Computed values

- Si₀.₅Ge₀.₅(100)-2×1 capped with one Cl per dimer atom, etch step Cl2(g) → Cl (near the surface, with no covalent bond to it) + Cl (on a further Si), with none of the surface's bonds parted (the first reaction of Cl2 near the Si-Si back bond of (*Si)SiCl3; once the site has reacted with 2 Cl2), simulation cell with a 1.22 nm² cross-section parallel to the surface: transition-state theory on r2SCAN+rVV10 (remark: this method missed its lab check on barriers; a higher saddle may lie on the way; a lower path may exist; another bond may react more easily; includes the strain of a crowded layer; one random arrangement of the alloy) log10 of the rate in s⁻¹ at which a free site reacts over the barrier with the gas at 1 Torr, 25 °C -12.6, log10 of the rate in s⁻¹ at which a free site reacts over the barrier with the gas at 1 Torr, 250 °C -6.2, log10 of the rate in s⁻¹ at which a free site reacts over the barrier with the gas at 1 Torr, 600 °C -2.7, log10(k/s⁻¹) from the adsorbed state at 25 °C -6.2, log10(k/s⁻¹) from the adsorbed state at 250 °C 1.3
- Si(100)-2×1 surface with one NH₂ and one H per dimer and all NH₂ groups aligned on one side of the row, reaction N-H* + Si2Cl6 → N-Si(SiCl3)Cl2* + HCl (first ligand exchange; SiCl3 = trichlorosilyl), calculated in a cell of 1.18 square nanometers: transition-state theory on r2SCAN+rVV10 (remark: this method missed its lab check on barriers; the products lie above the transition state) decadic logarithm of the rate of passage over the barrier (s⁻¹ per empty site) starting from gas at 1 Torr and 100 °C 3.5, decadic logarithm of the rate of passage over the barrier (s⁻¹ per empty site) starting from gas at 1 Torr and 200 °C 2.3, decadic logarithm of the rate of passage over the barrier (s⁻¹ per empty site) starting from gas at 1 Torr and 300 °C 1.5, decadic logarithm of the rate of passage over the barrier (s⁻¹ per empty site) starting from gas at 1 Torr and 400 °C 1.0, log10(k/s⁻¹) from the adsorbed state at 100 °C 10.6, log10(k/s⁻¹) from the adsorbed state at 200 °C 11.0
- Ge(100)-(2×1), with one Br on each dimer atom, etch step (*Ge)2(*GeBr)GeBr + HBr(g) → (*Ge)2GeBr2 + *GeHBr (HBr breaking the Ge-Ge dimer bond), 1.28 nm² cell: transition-state theory on rev-vdW-DF2//r2SCAN+rVV10 (remark: r2SCAN+rVV10 missed its lab check on barriers) log base 10 of the number of barrier crossings per second per open site from the gas at 25 °C and 1 Torr -19.7, log base 10 of the number of barrier crossings per second per open site from the gas at 250 °C and 1 Torr -10.0, log base 10 of the number of barrier crossings per second per open site from the gas at 600 °C and 1 Torr -4.7, log10(k/s⁻¹) for barrier crossing from the adsorbed state at 25 °C -13.9, log10(k/s⁻¹) for barrier crossing from the adsorbed state at 250 °C -3.2
- α-cristobalite SiO2(101) with 4.9 single silanols per nm², reaction O-Hf(C5H5)(NMe2)2* + H2O → O-Hf(NMe2)2(OH)* + CpH (co-reactant's ligand exchange; following O-H* + HfCp(NMe2)3 → O-Hf(C5H5)(NMe2)2* + HNMe2; the grafted Hf is bonded to one O of the surface), 1.63 nm² cell: transition-state theory on r2SCAN+rVV10 (remark: this method missed its lab check on barriers; a higher saddle may lie on the way) decadic logarithm of the rate per available site in 1/s, from the gas phase over the barrier, at 1 Torr and 100 °C -0.2, decadic logarithm of the rate per available site in 1/s, from the gas phase over the barrier, at 1 Torr and 200 °C 0.4, decadic logarithm of the rate per available site in 1/s, from the gas phase over the barrier, at 1 Torr and 300 °C 0.8, decadic logarithm of the rate per available site in 1/s, from the gas phase over the barrier, at 1 Torr and 400 °C 1.1, log10(k/s⁻¹) from the adsorbed state at 100 °C 1.1, log10(k/s⁻¹) from the adsorbed state at 200 °C 3.6
- H-covered 4H-SiC(000-1) with bilayer steps, reaction CH3(g) + H* → CH4(g) (abstraction by a radical) at a surface Si atom at a step's edge, 2.62 nm² cell: transition-state theory on ωB97M-V//r2SCAN+rVV10 (remark: r2SCAN+rVV10 missed its lab check on barriers) decadic logarithm of the rate per available site in 1/s, from the gas phase over the barrier, at 1 Torr and 1100 °C 3.4, decadic logarithm of the rate per available site in 1/s, from the gas phase over the barrier, at 1 Torr and 1350 °C 3.6, decadic logarithm of the rate per available site in 1/s, from the gas phase over the barrier, at 1 Torr and 1600 °C 3.8
- β-Si₃N₄(0001) with a mixed termination of 6.0 NH₂ nm⁻² and 6.0 NH nm⁻², etch step (*N)2(*NH)Si(SH) + H2O(g) → (*N)2Si(OH)(SH)···*NH2 (H2O adding across the Si-N back bond (to *NH)), computational cell spanning 1.50 nm² in the surface plane: transition-state theory on HSE06-D3(BJ)//r2SCAN+rVV10 (remark: r2SCAN+rVV10 missed its lab check on barriers) log base 10 of the number of barrier crossings per second per open site from the gas at 25 °C and 1 Torr -22.9, log base 10 of the number of barrier crossings per second per open site from the gas at 250 °C and 1 Torr -12.4, log base 10 of the number of barrier crossings per second per open site from the gas at 600 °C and 1 Torr -6.7, log10(k/s⁻¹) for barrier crossing from the adsorbed state at 25 °C -18.4, log10(k/s⁻¹) for barrier crossing from the adsorbed state at 250 °C -5.5, log10(k/s⁻¹) for barrier crossing from the adsorbed state at 600 °C 1.4